Relaxed structures from a DFT study of these cases:
- C on Si's site with added F near the interface of SiO2 on the polar faces of 4H-SiC
- C on Si's site near the interface of SiO2 on the polar faces of 4H-SiC

They can include metastable forms and reference structures, such as a clean host or a free molecule. Learned potentials proposed many of the starting structures, and made any amorphous part.

A periodic cell (C92FH8O63Si119, charge +2, net moment 1 μB), relaxed in r2SCAN:
283
Lattice="11.0972 0 0 -0.4268 11.089 0 -0.8096 0.6209 25.9901" pbc="T T T"
C 4.042 4.592 0.507
C 4.911 1.583 0.635
C 3.158 7.576 0.634
C 10.841 0.056 0.748
C 7.949 0.991 0.72
C 1.879 2.323 0.733
C 0.958 5.253 0.715
C 6.143 6.816 0.697
C 8.264 8.978 0.693
C 10.002 2.997 0.763
C 7.008 3.837 0.754
C 9.168 6.016 0.798
C 0.172 8.238 0.802
C 5.292 9.766 0.78
C 2.305 10.499 0.759
Si 3.613 2.849 1.213
Si 2.735 5.81 1.164
Si 6.575 2.12 1.316
Si 0.599 3.52 1.337
Si 8.715 4.262 1.346
Si 5.72 5.083 1.276
Si 7.839 7.274 1.333
Si 4.866 8.037 1.327
Si 1.883 8.759 1.346
Si 7.023 10.27 1.254
Si 4.019 10.991 1.348
Si 1.449 0.605 1.359
Si -0.241 6.536 1.416
Si 9.97 9.447 1.36
Si 9.626 1.309 1.464
C 2.724 5.802 3.145
C 6.571 2.094 3.209
C 3.608 2.85 3.152
C 0.621 3.545 3.22
C 8.707 4.294 3.226
C 5.71 5.068 3.189
C 7.86 7.271 3.229
C 4.866 8.027 3.224
C 7.023 10.257 3.193
C 4.019 10.981 3.238
C 1.461 0.613 3.252
C 9.597 1.327 3.306
C -0.249 6.513 3.282
C 1.884 8.739 3.26
C 9.99 9.465 3.258
Si 6.156 0.375 3.842
Si 3.176 1.132 3.839
Si 8.278 2.558 3.83
Si 5.299 3.341 3.818
Si 2.332 4.077 3.796
Si 10.432 4.761 3.802
Si 7.421 5.547 3.826
Si 4.428 6.299 3.817
Si 6.581 8.52 3.838
Si 0.204 1.842 3.888
Si 1.448 7.008 3.884
Si 9.559 7.751 3.87
Si 3.589 9.255 3.864
Si 0.607 9.977 3.873
Si 8.717 10.696 3.882
C 6.158 0.366 5.747
C 8.272 2.525 5.707
C 5.312 3.348 5.733
C 2.341 4.087 5.722
C 10.41 4.702 5.654
C 7.438 5.543 5.737
C 4.427 6.316 5.735
C 3.183 1.139 5.755
C 0.202 1.849 5.779
C 9.543 7.762 5.786
C 6.584 8.515 5.769
C 3.579 9.255 5.771
C 0.612 9.991 5.782
C 8.726 10.697 5.778
C 1.371 6.989 5.864
Si 8.702 4.232 6.237
Si 6.575 2.091 6.35
Si 0.648 3.579 6.327
Si 5.719 5.085 6.341
Si 10.636 6.377 6.333
Si 1.487 0.637 6.388
Si 9.582 1.341 6.354
Si 3.618 2.863 6.369
Si 2.737 5.804 6.385
Si 7.852 7.27 6.4
Si 4.87 8.038 6.373
Si 1.873 8.756 6.403
Si 10.015 9.486 6.391
Si 7.014 10.243 6.391
Si 4.03 10.991 6.382
C 8.842 4.28 8.105
C 9.475 5.642 8.061
C 9.607 1.367 8.239
C 6.624 2.153 8.241
C 0.679 3.663 8.231
C 5.776 5.145 8.235
C 1.504 0.69 8.29
C 3.651 2.9 8.28
C 2.818 5.849 8.298
C 4.905 8.087 8.278
C 1.968 8.864 8.303
C 10.04 9.506 8.297
C 7.033 10.3 8.292
C 4.076 11.051 8.287
C 7.895 7.371 8.368
F 0.359 6.848 8.611
Si 10.101 3.067 8.822
Si 7.042 3.888 8.801
Si 7.896 0.942 8.915
Si 4.926 1.68 8.938
Si 1.959 2.412 8.926
Si 4.099 4.611 8.928
Si 6.14 6.861 8.942
Si 5.33 9.813 8.94
Si 2.394 10.588 8.932
Si -0.631 11.288 8.917
Si 1.255 5.233 9.012
C 8.867 6.473 9.025
Si 3.224 7.598 8.95
Si 0.33 8.552 9.032
Si 8.307 9.124 8.97
C 9.086 6.271 10.478
C 10.072 3.144 10.678
C 7.006 3.904 10.652
C 7.894 0.976 10.823
C 1.928 2.455 10.831
C 4.058 4.649 10.832
C 1.062 5.377 10.835
C 6.152 6.882 10.815
C 3.199 7.614 10.849
C 0.215 8.386 10.838
C 8.307 9.127 10.838
C 5.324 9.83 10.844
C 2.353 10.579 10.819
C -0.648 11.328 10.804
C 4.904 1.698 10.867
Si 8.749 4.416 11.021
Si 1.494 0.725 11.433
Si 6.626 2.22 11.447
Si 5.789 5.136 11.406
Si -0.257 6.632 11.351
Si 7.85 7.396 11.419
Si 9.598 1.478 11.458
Si 3.624 2.942 11.521
Si 0.615 3.647 11.479
Si 2.798 5.891 11.494
Si 4.904 8.119 11.506
Si 1.935 8.867 11.474
Si 10.017 9.626 11.453
Si 7.024 10.351 11.475
Si 4.045 11.054 11.506
C 8.769 4.462 12.753
C -0.295 6.604 13.241
C 1.491 0.736 13.282
C 5.832 5.135 13.275
C 7.908 7.342 13.29
C 1.894 8.858 13.328
C 10.028 9.632 13.298
C 9.598 1.523 13.426
C 6.641 2.247 13.37
C 0.576 3.682 13.409
C 2.795 5.911 13.38
C 4.929 8.114 13.434
C 7.03 10.348 13.352
C 4.035 11.041 13.42
C 3.6 2.974 13.475
Si 8.375 2.964 13.83
Si 10.21 4.862 13.824
Si 7.649 5.508 13.782
Si 1.422 7.127 13.894
Si 9.601 7.886 13.858
Si 0.631 10.111 13.923
Si 6.183 0.499 13.987
Si 3.178 1.203 13.994
Si 0.239 1.932 14.017
Si 5.368 3.47 13.982
Si 4.574 6.354 13.953
Si 6.67 8.597 13.995
Si 8.734 10.849 13.965
Si 2.26 4.244 14.066
Si 3.572 9.278 14.078
C 8.735 4.472 15.093
H 1.19 7.159 15.334
O 9.555 7.998 15.483
O 6.06 0.514 15.591
O 2.963 1.084 15.618
O 5.539 3.677 15.605
O 4.821 6.208 15.569
O 7.012 8.615 15.614
O 0.678 10.275 15.56
O 8.748 10.576 15.588
O 0.442 1.72 15.668
O 1.985 4.519 15.669
O 3.329 8.994 15.678
H 8.71 4.483 16.18
Si 8.509 9.061 16.163
Si 1.539 0.605 16.263
Si 5.199 4.956 16.551
Si 2.395 5.172 17.116
O 2.434 6.789 17.069
Si 3.075 8.283 17.142
Si 6.23 0.787 17.169
H 10.417 1.829 17.151
O 7.459 1.819 17.323
O 3.878 4.607 17.405
O 6.284 5.321 17.677
O 8.784 8.993 17.721
O 4.892 1.481 17.772
O 4.54 8.202 17.797
O 6.09 10.423 17.838
O 1.653 0.458 17.855
O 10.015 1.547 17.983
O 2.079 9.141 18.078
O 1.499 4.616 18.337
Si 8.606 2.182 18.409
O 8.728 3.806 18.517
Si 5.587 9.097 18.635
O 8.961 6.51 18.698
Si 8.4 8.013 18.953
O 6.787 8.093 19.031
Si 1.473 10.358 18.969
Si 4.559 2.248 19.17
O 2.995 2.634 19.272
Si 5.894 5.074 19.28
O 5.493 3.519 19.42
Si 8.715 5.107 19.49
Si 1.881 3.727 19.661
H 4.841 5.97 19.745
O 0.059 10.044 19.668
O 8.143 1.473 19.79
O 4.864 9.602 19.97
O 0.527 3.015 20.194
O 7.244 5.264 20.15
O 2.506 10.694 20.186
O 4.961 1.201 20.325
O 9.041 8.613 20.292
O 9.816 4.895 20.644
Si 4.06 10.793 20.683
Si 10.086 9.716 20.837
O 2.435 4.674 20.883
Si 8.663 1.188 21.29
Si -0.516 3.62 21.294
O 9.252 11.012 21.329
O 9.513 2.503 21.729
O 1.045 6.716 21.754
O -0.244 9.037 22.094
O 7.352 0.941 22.233
Si 1.645 5.266 22.175
O 4.52 10.667 22.231
O 0.409 4.231 22.501
Si 0.173 7.638 22.758
Si 5.626 11.514 23.075
O 9.949 6.779 23.195
O 2.521 5.531 23.513
O 5.223 1.554 23.852
O 8.826 4.423 24.091
O 1.104 7.896 24.069
O 4.039 3.661 24.216
O 9.764 1.98 24.303
O 5.078 5.932 24.323
O 3.916 8.117 24.272
O 6.661 8.201 24.276
O 2.4 10.068 24.341
O 8.701 10.318 24.326
O 6.153 10.62 24.307
O -0.008 11.17 24.33
O 2.602 1.526 24.362
Si 9.583 5.845 24.451
Si 3.657 5.147 24.598
Si 4.047 2.164 24.738
Si 5.309 7.463 24.812
Si 2.426 8.511 24.764
Si 7.302 9.626 24.821
Si 1.491 11.259 24.895
Si 9.624 11.571 24.866
Si 8.792 3.074 25.018
O 7.444 2.085 25.314
O -0.103 5.623 25.275
O 8.546 6.733 25.345
H 1.001 2.94 25.627
H 6.216 4.448 25.648
H -0.645 8.817 25.696
H 4.451 10.395 25.677

A periodic cell (C92FH8O63Si119, charge +2, net moment 1 μB), relaxed in r2SCAN:
283
Lattice="11.0972 0 0 -0.4268 11.089 0 -0.8096 0.6209 25.9901" pbc="T T T"
C 4.048 4.609 0.479
C 4.918 1.611 0.633
C 3.161 7.604 0.607
C 10.838 0.088 0.749
C 7.949 1.017 0.722
C 1.876 2.353 0.733
C 7.014 3.861 0.749
C 0.96 5.277 0.7
C 6.144 6.841 0.684
C 8.264 9.005 0.688
C 2.308 10.54 0.735
C 10.001 3.023 0.763
C 9.169 6.042 0.791
C 0.17 8.268 0.788
C 5.292 9.795 0.771
Si 2.746 5.828 1.125
Si 3.614 2.874 1.203
Si 7.022 10.299 1.248
Si 6.58 2.148 1.324
Si 0.596 3.549 1.339
Si 8.719 4.287 1.342
Si 5.72 5.104 1.256
Si 7.839 7.3 1.32
Si 4.864 8.064 1.308
Si 1.887 8.802 1.305
Si 4.02 11.02 1.341
Si 1.448 0.634 1.353
Si -0.239 6.561 1.4
Si 9.968 9.478 1.353
Si 9.62 1.34 1.474
C 3.603 2.87 3.145
C 2.746 5.812 3.087
C 1.454 0.639 3.246
C 6.579 2.124 3.225
C 0.611 3.572 3.228
C 8.711 4.326 3.222
C 5.709 5.082 3.166
C 7.86 7.296 3.219
C 4.863 8.051 3.206
C 1.894 8.791 3.2
C 7.02 10.288 3.186
C 4.019 11.011 3.234
C 9.585 1.364 3.322
C -0.23 6.542 3.275
C 9.984 9.498 3.252
Si 6.153 0.403 3.848
Si 3.169 1.152 3.839
Si 5.291 3.359 3.815
Si 2.329 4.099 3.784
Si 10.424 4.786 3.811
Si 7.413 5.564 3.798
Si 4.438 6.317 3.789
Si 1.517 7.056 3.772
Si 9.563 7.785 3.847
Si 6.573 8.552 3.814
Si 0.198 1.864 3.896
Si 8.28 2.609 3.866
Si 3.587 9.284 3.852
Si 0.606 10 3.861
Si 8.709 10.729 3.889
C 5.29 3.353 5.728
C 2.328 4.1 5.714
C 10.417 4.787 5.701
C 7.404 5.567 5.692
C 4.44 6.321 5.708
C 1.517 7.05 5.663
C 6.574 8.543 5.735
C 6.151 0.391 5.754
C 3.163 1.145 5.753
C 0.186 1.87 5.784
C 8.278 2.625 5.774
C 9.58 7.762 5.787
C 3.572 9.273 5.768
C 0.6 9.998 5.772
C 8.711 10.733 5.786
Si -0.185 6.507 6.044
Si 0.635 3.592 6.345
Si 8.687 4.372 6.311
Si 5.697 5.081 6.33
Si 2.763 5.811 6.347
Si 7.824 7.275 6.294
Si 1.464 0.639 6.396
Si 9.563 1.388 6.382
Si 6.562 2.116 6.367
Si 3.594 2.861 6.372
Si 4.857 8.044 6.364
Si 1.862 8.76 6.396
Si 10 9.513 6.408
Si 6.998 10.258 6.396
Si 4.011 10.998 6.388
F 0.22 6.247 7.725
C 0.636 3.614 8.246
C 8.68 4.586 8.24
C 5.683 5.09 8.224
C 7.823 7.177 8.201
C 1.447 0.642 8.294
C 9.546 1.451 8.261
C 6.569 2.123 8.255
C 3.591 2.86 8.281
C 2.772 5.816 8.275
C 4.849 8.05 8.267
C 1.768 8.686 8.315
C 9.954 9.543 8.3
C 6.993 10.245 8.291
C 3.991 10.984 8.291
C 8.774 6.075 8.541
Si 6.941 3.872 8.831
Si 7.859 0.913 8.924
Si 4.859 1.629 8.946
Si 1.903 2.358 8.937
Si 10.024 3.185 8.867
Si 4.032 4.571 8.927
Si 6.086 6.792 8.892
Si 3.147 7.549 8.945
Si 8.27 9.003 8.924
Si 5.283 9.771 8.934
Si 2.274 10.473 8.937
Si -0.7 11.294 8.929
Si 1.199 5.2 8.967
Si -0.013 8.297 9.113
C 9.769 6.669 9.374
C 10.059 3.129 10.715
C 7.014 3.881 10.674
C 9.293 6.222 10.722
C 7.879 0.94 10.829
C 1.908 2.421 10.839
C 4.055 4.616 10.832
C 1.076 5.368 10.833
C 6.187 6.841 10.785
C 3.2 7.582 10.847
C 8.298 9.064 10.817
C 5.31 9.796 10.836
C 2.328 10.538 10.821
C -0.675 11.297 10.818
C 4.885 1.666 10.87
C 0.215 8.349 10.936
Si 8.766 4.409 11.091
Si 1.472 0.688 11.438
Si 5.79 5.107 11.408
Si 7.892 7.348 11.44
Si 9.582 1.451 11.472
Si 6.614 2.186 11.457
Si 3.609 2.91 11.524
Si 0.609 3.627 11.489
Si 2.806 5.863 11.493
Si 4.915 8.08 11.492
Si 1.928 8.835 11.489
Si 10.003 9.586 11.476
Si 7.016 10.303 11.463
Si 4.027 11.016 11.5
Si -0.168 6.609 11.553
C 8.762 4.411 12.819
C 1.483 0.699 13.288
C 5.832 5.104 13.28
C 7.917 7.3 13.321
C 1.903 8.826 13.35
C 10.015 9.597 13.326
C 7.028 10.309 13.347
C 9.589 1.489 13.442
C 6.631 2.209 13.38
C 0.575 3.65 13.424
C 2.802 5.88 13.387
C -0.245 6.559 13.41
C 4.935 8.077 13.427
C 4.03 11.006 13.417
C 3.592 2.942 13.478
Si 7.646 5.468 13.823
Si 8.363 2.921 13.874
Si 10.208 4.814 13.897
Si 9.609 7.851 13.917
Si 0.63 10.075 13.936
Si 6.177 0.461 13.986
Si 3.173 1.169 13.992
Si 0.235 1.897 14.021
Si 5.36 3.436 13.983
Si 4.577 6.321 13.954
Si 1.47 7.107 13.979
Si 6.671 8.561 14.002
Si 8.725 10.818 13.978
Si 2.259 4.217 14.075
Si 3.581 9.246 14.083
C 8.719 4.417 15.154
H 1.331 7.188 15.422
O 9.534 7.991 15.537
O 6.057 0.471 15.594
O 2.965 1.054 15.618
O 5.533 3.646 15.606
O 4.815 6.178 15.573
O 6.991 8.6 15.627
O 0.677 10.246 15.573
O 8.719 10.568 15.606
O 0.443 1.693 15.673
O 1.983 4.515 15.676
O 3.359 8.962 15.69
H 8.687 4.43 16.241
Si 8.479 9.057 16.19
Si 1.541 0.579 16.266
Si 5.197 4.925 16.552
H 10.417 1.806 17.149
Si 2.402 5.146 17.131
O 2.462 6.762 17.131
Si 6.23 0.761 17.169
Si 3.097 8.261 17.157
O 7.456 1.8 17.316
O 3.88 4.564 17.409
O 6.281 5.299 17.677
O 8.753 9.002 17.75
O 4.893 1.455 17.775
O 4.56 8.181 17.814
O 1.657 0.446 17.86
O 6.098 10.407 17.857
O 10.013 1.534 17.982
O 2.1 9.134 18.082
O 1.496 4.582 18.339
Si 8.602 2.169 18.4
O 8.725 3.793 18.51
O 8.957 6.501 18.698
Si 5.594 9.082 18.657
Si 8.398 8.001 18.972
Si 1.48 10.344 18.969
O 6.787 8.078 19.075
Si 4.563 2.227 19.171
O 2.999 2.611 19.284
Si 5.895 5.053 19.28
O 5.5 3.496 19.42
Si 8.714 5.093 19.483
Si 1.882 3.701 19.665
H 4.84 5.945 19.748
O 0.061 10.025 19.658
O 8.137 1.467 19.784
O 4.858 9.587 19.985
O 7.245 5.245 20.15
O 0.531 2.989 20.206
O 2.502 10.684 20.196
O 4.965 1.185 20.33
O 9.057 8.588 20.309
O 9.82 4.88 20.634
Si 4.056 10.781 20.691
Si -1.005 9.709 20.832
O 2.432 4.66 20.88
Si 8.662 1.179 21.281
Si -0.517 3.608 21.293
O 9.252 11.005 21.314
O 9.509 2.494 21.729
O 1.046 6.713 21.744
O -0.227 9.049 22.094
O 7.353 0.931 22.226
Si 1.641 5.261 22.166
O 4.516 10.661 22.241
O 0.403 4.23 22.5
Si 0.182 7.644 22.746
Si 5.625 11.516 23.07
O 9.953 6.794 23.186
O 2.523 5.527 23.501
O 5.228 1.561 23.845
O 8.811 4.448 24.091
O 1.119 7.902 24.054
O 4.085 3.683 24.203
O 2.611 1.567 24.349
O 9.758 2.012 24.303
O 5.081 5.965 24.304
O 3.928 8.159 24.252
O 6.674 8.224 24.268
O 2.388 10.099 24.319
O 8.706 10.347 24.324
O 6.154 10.638 24.312
O -0.009 11.215 24.321
Si 9.58 5.864 24.441
Si 3.67 5.162 24.578
Si 4.062 2.189 24.73
Si 2.433 8.541 24.74
Si 5.314 7.493 24.796
Si 7.309 9.649 24.817
Si 1.493 11.3 24.875
Si 9.623 11.603 24.864
Si 8.785 3.1 25.02
O 7.439 2.112 25.318
O -0.108 5.63 25.266
O 8.555 6.762 25.339
H 0.991 2.976 25.626
H 6.226 4.459 25.643
H -0.666 8.841 25.682
H 4.452 10.428 25.668

A periodic cell (C92FH8O63Si119, charge +2, net moment 1 μB), relaxed in r2SCAN:
283
Lattice="11.0972 0 0 -0.4268 11.089 0 -0.8096 0.6209 25.9901" pbc="T T T"
C 4.029 4.67 0.508
C 4.905 1.665 0.648
C 3.135 7.655 0.619
C 10.823 0.158 0.744
C 7.931 1.079 0.725
C 0.939 5.334 0.72
C 6.122 6.898 0.682
C 8.249 9.064 0.684
C 1.858 2.42 0.757
C 9.983 3.088 0.778
C 7 3.926 0.775
C 9.152 6.103 0.798
C 0.154 8.324 0.791
C 5.27 9.849 0.77
C 2.285 10.589 0.758
Si 3.599 2.933 1.222
Si 2.718 5.889 1.162
Si 7.004 10.361 1.235
Si 6.567 2.21 1.339
Si 5.705 5.168 1.279
Si 7.815 7.357 1.314
Si 4.84 8.117 1.307
Si 1.864 8.845 1.335
Si 9.956 9.547 1.337
Si 4.002 11.074 1.35
Si 1.429 0.698 1.362
Si 0.573 3.614 1.372
Si 8.708 4.353 1.371
Si -0.256 6.619 1.414
Si 9.605 1.405 1.48
C 6.569 2.19 3.237
C 3.591 2.934 3.164
C 5.693 5.149 3.192
C 2.704 5.883 3.151
C 7.828 7.359 3.2
C 4.834 8.104 3.198
C 1.865 8.827 3.245
C 9.975 9.581 3.218
C 7.004 10.357 3.166
C 4.004 11.066 3.239
C 1.441 0.709 3.255
C 9.574 1.435 3.329
C 0.587 3.65 3.268
C 8.703 4.395 3.258
C -0.268 6.609 3.28
Si 6.142 0.466 3.842
Si 3.161 1.213 3.843
Si 5.282 3.422 3.831
Si 2.313 4.158 3.818
Si 7.405 5.631 3.826
Si 4.411 6.377 3.813
Si 9.535 7.871 3.796
Si 6.542 8.623 3.781
Si 0.185 1.935 3.912
Si 8.271 2.676 3.889
Si 10.406 4.88 3.877
Si 1.43 7.101 3.88
Si 3.57 9.336 3.852
Si 0.592 10.068 3.856
Si 8.697 10.796 3.868
C 9.485 7.927 5.644
C 6.148 0.454 5.746
C 5.298 3.412 5.743
C 2.323 4.152 5.745
C 7.415 5.647 5.736
C 4.41 6.375 5.733
C 6.517 8.638 5.679
C 3.172 1.202 5.759
C 0.187 1.942 5.803
C 8.277 2.68 5.797
C 10.393 4.874 5.79
C 3.564 9.322 5.76
C 0.602 10.072 5.764
C 8.702 10.808 5.766
C 1.352 7.086 5.861
Si 7.787 7.424 6.226
Si 5.711 5.138 6.345
Si 10.572 6.636 6.332
Si 4.852 8.099 6.35
Si 9.993 9.589 6.342
Si 1.476 0.706 6.391
Si 9.569 1.438 6.38
Si 6.569 2.166 6.373
Si 3.607 2.917 6.383
Si 0.629 3.671 6.381
Si 8.694 4.409 6.403
Si 2.719 5.864 6.395
Si 1.866 8.826 6.388
Si 6.994 10.323 6.369
Si 4.022 11.048 6.378
C 9.233 6.676 8.031
C 7.939 7.45 8.096
C 5.807 5.11 8.239
C 1.509 0.689 8.294
C 9.604 1.399 8.263
C 6.61 2.133 8.265
C 3.654 2.892 8.296
C 0.669 3.665 8.282
C 2.868 5.824 8.302
C 4.943 8.071 8.254
C 1.959 8.821 8.291
C 10.059 9.539 8.252
C 7.036 10.312 8.273
C 4.068 11.029 8.284
C 8.787 4.363 8.365
F 0.431 6.616 8.605
Si 7.898 0.929 8.928
Si 1.963 2.396 8.947
Si 10.101 3.067 8.92
Si 7.004 3.829 8.888
Si 4.133 4.594 8.935
Si 6.238 6.832 8.856
Si 3.259 7.566 8.937
Si 8.334 9.112 8.878
Si 5.344 9.791 8.921
Si 2.383 10.554 8.928
Si -0.623 11.29 8.916
Si 4.916 1.648 8.954
Si 1.323 5.202 9.049
C 9.114 5.672 9.003
Si 0.303 8.503 8.989
C 9.183 5.928 10.464
C 7.002 3.798 10.722
C 7.916 0.897 10.838
C 10.111 3.032 10.759
C 4.093 4.587 10.843
C 6.218 6.801 10.754
C 3.238 7.544 10.836
C 0.221 8.27 10.795
C 8.343 9.014 10.764
C 5.346 9.764 10.824
C 2.362 10.502 10.813
C -0.627 11.243 10.804
C 4.912 1.622 10.883
C 1.954 2.385 10.85
C 1.129 5.286 10.87
Si 8.755 4.242 11.137
Si -0.219 6.505 11.344
Si 7.927 7.263 11.321
Si 1.513 0.649 11.436
Si 5.819 5.069 11.419
Si 1.952 8.778 11.449
Si 10.04 9.527 11.418
Si 7.054 10.252 11.447
Si 9.624 1.375 11.495
Si 6.629 2.119 11.491
Si 3.649 2.876 11.534
Si 0.653 3.567 11.524
Si 2.84 5.821 11.51
Si 4.953 8.041 11.471
Si 4.059 10.972 11.501
C 8.779 4.307 12.847
C -0.266 6.495 13.235
C 7.961 7.228 13.218
C 1.513 0.651 13.284
C 5.858 5.06 13.29
C 1.912 8.766 13.306
C 10.054 9.531 13.27
C 7.061 10.247 13.327
C 6.655 2.145 13.415
C 0.605 3.593 13.447
C 2.828 5.832 13.395
C 4.963 8.024 13.402
C 4.055 10.948 13.412
C 9.621 1.418 13.461
C 3.624 2.893 13.486
Si 7.676 5.412 13.809
Si 9.634 7.783 13.827
Si 8.391 2.849 13.918
Si 10.233 4.761 13.87
Si 1.445 7.038 13.89
Si 6.71 8.489 13.941
Si 0.655 10.02 13.91
Si 6.203 0.39 13.992
Si 3.203 1.115 13.99
Si 0.263 1.839 14.034
Si 5.387 3.389 14
Si 4.601 6.278 13.96
Si 8.762 10.741 13.956
Si 2.29 4.163 14.086
Si 3.598 9.184 14.055
C 8.761 4.403 15.168
H 1.205 7.087 15.329
O 9.581 7.888 15.454
O 0.701 10.185 15.549
O 6.081 0.374 15.598
O 2.994 0.989 15.613
O 5.55 3.615 15.621
O 4.844 6.152 15.578
O 7.044 8.482 15.562
O 8.767 10.458 15.574
O 0.47 1.631 15.681
O 2.02 4.445 15.686
O 3.353 8.899 15.657
Si 8.528 8.94 16.135
Si 1.568 0.514 16.256
H 8.743 4.454 16.253
Si 5.221 4.902 16.562
Si 2.418 5.108 17.13
O 2.448 6.724 17.073
Si 3.095 8.216 17.134
Si 6.249 0.704 17.167
H 10.454 1.75 17.177
O 7.483 1.737 17.292
O 3.904 4.557 17.426
O 6.308 5.266 17.685
O 8.782 8.893 17.695
O 4.913 1.421 17.752
O 4.555 8.144 17.802
O 1.257 11.484 17.848
O 6.104 10.357 17.874
O 10.028 1.476 17.998
O 2.097 9.081 18.065
O 1.518 4.554 18.348
Si 8.613 2.121 18.391
O 8.741 3.744 18.491
O 8.972 6.439 18.687
Si 5.597 9.026 18.66
Si 8.41 7.938 18.947
O 6.798 8.021 19.049
Si 1.49 10.294 18.961
Si 4.584 2.183 19.156
O 3.026 2.587 19.286
Si 5.919 5.004 19.286
O 5.529 3.444 19.41
Si 8.735 5.036 19.477
O 0.062 10.002 19.64
Si 1.907 3.675 19.676
O 8.124 1.442 19.775
H 4.865 5.892 19.764
O 4.871 9.517 20.001
O 0.564 2.948 20.215
O 7.271 5.188 20.155
O 2.516 10.624 20.185
O 4.984 1.123 20.297
O 9.067 8.551 20.273
O 9.847 4.831 20.618
Si 4.069 10.728 20.685
Si 10.086 9.683 20.808
O 2.441 4.643 20.892
Si 8.65 1.153 21.272
Si -0.495 3.565 21.294
O 9.223 10.963 21.288
O 9.527 2.45 21.716
O 1.038 6.696 21.746
O -0.227 9.043 22.072
O 7.338 0.935 22.218
Si 1.638 5.247 22.173
O 4.516 10.648 22.241
O 0.41 4.204 22.502
Si 0.185 7.645 22.741
Si 5.603 11.539 23.066
O 9.948 6.815 23.186
O 2.506 5.528 23.514
O 5.186 1.589 23.814
O 1.119 7.924 24.044
O 8.792 4.503 24.097
O 4.106 3.732 24.241
O 9.73 2.077 24.306
O 5.057 6.022 24.309
O 3.906 8.216 24.26
O 6.653 8.28 24.267
O 2.351 10.144 24.331
O 8.687 10.412 24.323
O 6.135 10.696 24.33
O -0.028 11.282 24.324
O 2.594 1.62 24.376
Si 9.566 5.911 24.457
Si 3.657 5.207 24.601
Si 4.056 2.23 24.742
Si 5.293 7.549 24.799
Si 2.408 8.587 24.75
Si 7.295 9.704 24.819
Si 1.47 11.352 24.895
Si 9.604 11.671 24.864
Si 8.763 3.163 25.032
O 7.408 2.189 25.323
O -0.122 5.684 25.285
O 8.537 6.812 25.345
H 0.965 3.057 25.651
H 6.221 4.533 25.67
H -0.662 8.89 25.685
H 4.421 10.481 25.667
